compound & space group & method & static dielectric constant \\
\hline
triclinic Be2Zn3CdSe4Te2 & P1 & r²SCAN & 10 \\
monoclinic LaInSe3 & P21/m & r²SCAN & 21 \\